Formula & Symmetry & Case & Method & Length of the most stretched In–P bond at 22% compressive strain [Å] & Length of the most stretched In–P bond at 24% compressive strain [Å] & Length of the most stretched In–P bond at 26% compressive strain [Å] & Length of the most stretched In–P bond at 28% compressive strain [Å] & Length of the most stretched In–P bond at 30% compressive strain [Å] \\
\hline
InP & F-43m, #216 & compression ∥ [100], all other σ$_{ij}$ = 0 & DFT-r2SCAN & 2.552 & 2.555 & 2.559 & 2.563 & 2.568 \\